Calculations on Cl2FGa (Immm) with r²SCAN+rVV10 yield a formation energy of -1.9 eV per atom.
Calculations on Na2OsF7 (C2/m) with DFT (r2SCAN) yield a formation energy of -2.4 eV per atom.
With DFT (r2SCAN), we obtain for Cu2NaO2 (Pnma) a formation energy of -1.0 eV per atom.
Calculations on Co2FePd (P4/mmm) with DFT (r2SCAN) yield a formation energy of -0.1 eV per atom.
Calculations on Ba4CoFeN4 (P2_1/m) with DFT (r2SCAN) yield a formation energy of -0.6 eV per atom.
Calculations on CuO4Sm2 (Cmce) with r²SCAN+U yield a formation energy of -3.0 eV per atom.
Calculations on C2MnY (Pnma) with DFT (r2SCAN) yield a formation energy of -0.1 eV per atom.
Calculations on rhombohedral Sb2Te3 (treated as non-magnetic) with r²SCAN+rVV10 yield a formation energy of -0.1 eV per atom. Experiment gives Sb2Te3 (rhombohedral, R-3m) a formation enthalpy of -56.5 kJ/mol (298 K).
With DFT (r2SCAN), we obtain for GaO2Sr3 (P-6m2) a formation energy of -1.9 eV per atom.
Calculations on AsNiZn (F-43m) with r²SCAN+rVV10 yield a formation energy of -0.3 eV per atom.
With DFT (r2SCAN), we obtain for Au5La3Si2 (C2/m) (treated as non-magnetic) a formation energy of -0.8 eV per atom.
With r²SCAN+rVV10, we obtain for Ir2S5Zn (P2_1/m) a formation energy of -0.6 eV per atom.
With r²SCAN+rVV10, we obtain for BFS (P2_1) (treated as non-magnetic) a formation energy of -1.5 eV per atom.
With DFT (r2SCAN), we obtain for Al2B5 (P6/m) a formation energy of 0.0 eV per atom.
Calculations on BLaRh (Pnma) with DFT (r2SCAN) yield a formation energy of -0.5 eV per atom.
With r²SCAN+rVV10, we obtain for Bi2S5Sn (Pnma) a formation energy of -0.4 eV per atom.
Calculations on CrIn2O3 (P-3) with r²SCAN+U yield a formation energy of -1.7 eV per atom.
Calculations on BHf2Os6 (Fm-3m) with DFT (r2SCAN) yield a formation energy of -0.3 eV per atom.
With DFT (r2SCAN), we obtain for BeB2O4 (I4cm) a formation energy of -2.6 eV per atom.
Calculations on FePt2Ru (I4/mmm) with DFT (r2SCAN) yield a formation energy of -0.1 eV per atom.
Calculations on Al3O4 (P6_3/mmc) with DFT (r2SCAN) yield a formation energy of -3.0 eV per atom.
Calculations on GaLaO2 (P4/nmm) with DFT (r2SCAN) yield a formation energy of -2.6 eV per atom.
With r²SCAN+rVV10, we obtain for Be2MgTe5Zn2 (I-42d) a formation energy of -0.6 eV per atom.
Calculations on CoK2O6Se2 (C2/m) with r²SCAN+U yield a formation energy of -1.3 eV per atom.